Calculated properties

- α-cristobalite SiO₂(101) surface with 2.4 OSi(CH3)3 and 2.4 OH groups per nm², C atom (in a molecule with no bond to the surface; bonded to 3 H and N; one of 2 alike) of intact adsorbed 1,3-dimethylimidazol-2-ylidene, surface concentration Γ = 0.61 nm⁻²: r2SCAN ΔSCF on r2SCAN+rVV10 geometries (remark: not checked against measurements; one of several forms of this termination) core-level C 1s binding-energy shift (relative to C bonded to 3 H and N in gaseous IMe) -0.56 eV, initial-state part of the C 1s shift (relative to C bonded to 3 H and N in gaseous IMe) 0.40 eV, final-state (screening) part of the C 1s shift (relative to C bonded to 3 H and N in gaseous IMe) -0.96 eV